MACE-MPA-0 (machine-learned potential) run on monoclinic FeMoSi2 in P21 finished: bulk modulus B_0 = 172 GPa
PET-OMat-S (machine-learned potential) run on Mg2Si2AsP3 in C2 finished: bulk modulus B_0 = 67 GPa
GGA-PBEsol run on cubic ordered CdSe0.75S0.25 in P-43m finished: bulk modulus B_0 = 54 GPa
MACE-MPA-0 (machine-learned potential) run on monoclinic IrNi2Pt2Al5 in Cm finished: bulk modulus B_0 = 152 GPa